Simulation summary

When Hf$_2$NbCN$_2$ (#44) is calculated with DFT-r2SCAN, the density of states within about 0.2 eV of the Fermi level is 0.285 states/eV per atom.
We ran LAK on NbMoN$_2$ (#156) (at 12 gigapascals) and found that its density of states within about 0.2 eV of the Fermi level is 0.581 states/eV per atom and its mean Fermi velocity is 3.158 10⁵ m/s.
We ran DFT-PBE on Hf4ZrC5 (R-3m) (-1% biaxial strain in the (0001) plane) and found that its density of states within about 0.2 eV of the Fermi level is 0.142 states/eV per atom, its energy relative to the unstrained cell is 4.273 meV/atom and its mean in-plane stress, positive in tension is -5.396 GPa.
We ran DFT (LDA) on PtTe (#166) (biaxially strained by +2% in the (0001) plane, cell otherwise fixed) and found that its density of states within about 0.2 eV of the Fermi level is 0.497 states/eV per atom and its mean Fermi velocity is 7.676 10⁵ m/s.
We ran DFT-PBEsol on Fe$_5$Ni$_3$ (#5) ([010] axis strained uniaxially by -1.5%) and found that its density of states within about 0.2 eV of the Fermi level is 0.851 states/eV per atom, its spin polarisation near the Fermi level is -31.15 %, its largest spin moment on one atom is 2.535 μB, its energy relative to the unstrained cell is 1.260 meV/atom and its uniaxial stress, positive in tension is -2.348 GPa.
We ran rev-vdW-DF2 on B11 TiCu (at 6 gigapascals) and found that its density of states within about 0.2 eV of the Fermi level is 0.593 states/eV per atom and its mean Fermi velocity is 3.870 10⁵ m/s.
When YCd2Ge2 (P-3m1) is calculated with DFT-r2SCAN, the density of states within about 0.2 eV of the Fermi level is 0.339 states/eV per atom.
When 1T-TiSe2 (P-3m1) (at 3 GPa) is calculated with optB88-vdW, the density of states within about 0.2 eV of the Fermi level is 0.279 states/eV per atom and the mean Fermi velocity is 3.650 10⁵ m/s.
When HgPb$_2$ (#140) (using the RhPb$_2$ cell parameters) is calculated with DFT-r2SCAN, the density of states within about 0.2 eV of the Fermi level is 0.360 states/eV per atom.
When a free-standing 2D crystal of SnHgSe$_2$ is calculated with DFT-PBEsol, the density of states within about 0.2 eV of the Fermi level is 0.389 states/eV per atom.
We ran TPSS on BC8 Sn and found that its density of states within about 0.2 eV of the Fermi level is 0.294 states/eV per atom.
When Ga$_2$NP (#160) (using the Al$_2$NP cell parameters) is calculated with SCAN, the density of states within about 0.2 eV of the Fermi level is 0.064 states/eV per atom.
When Mn$_2$IrCoGe$_2$ (#187) is calculated with DFT-r2SCAN, the density of states within about 0.2 eV of the Fermi level is 0.513 states/eV per atom, the spin polarisation near the Fermi level is -26.03 % and the largest spin moment on one atom is 3.509 μB.
When Mo4Ag (Fmmm) (+3% uniaxial strain along [010]) is calculated with DFT-PBE, the density of states within about 0.2 eV of the Fermi level is 0.678 states/eV per atom, the energy relative to the unstrained cell is 9.413 meV/atom and the uniaxial stress, positive in tension is 6.490 GPa.
When CdGeSb4P2 (P-6m2, hexagonal) (at a pressure of 3 GPa) is calculated with DFT-r2SCAN (remark: doubtful), the density of states within about 0.2 eV of the Fermi level is 0.361 states/eV per atom.
When HfMoN$_2$ (#187) (using the HfZrN$_2$ cell parameters) is calculated with DFT-r2SCAN (remark: doubtful: the average over energy may be far from the value at the Fermi level itself, and can even change the other way), the density of states within about 0.2 eV of the Fermi level is 0.701 states/eV per atom.